Calculated properties

wurtzite BeO in P63mc, W on Be's site, with the pure elements as reservoirs | rev-vdW-DF2 with HSE06 band edges (remark: not checked against measurements) | formation energy for E_F in the middle of the band gap: 10.72 eV | favoured charge state with the Fermi energy at the middle of the band gap: 1 e
quartz-type germanium(IV) oxide, ruthenium diffusing interstitially, path: the lowest for long-range travel along one line, charge +1 | hybrid DFT (HSE06) (remark: not checked against measurements) | migration barrier: 0.13 eV | activation volume for migration (positive when the barrier increases with pressure): 9.0 Å3